We ran r2SCAN meta-GGA on silver bismuthate (AgBiO3) (Pnn2) and found that its net magnetic moment μ is 0.00 μB/atom.

When CsGeOF (Pna21) is calculated with HSEsol, the net magnetic moment μ is 0.00 μB/atom.